{"formula": "nickel bromate", "sg": "No. 4", "case": "temperature: 300", "xc": "Boltzmann equation in the hybrid HSE06", "remark": "without scattering by spins", "HSE06 lattice thermal conductivity κ_lat at 300 K, averaged over x, y and z [W/m-K]": 1.03, "lattice thermal conductivity along the least conductive direction at 300 K (BTE, HSE06) [W/m-K]": 0.57, "max-to-min anisotropy ratio of the phonon thermal conductivity at 300 K from HSE06 BTE calculations": 2.47}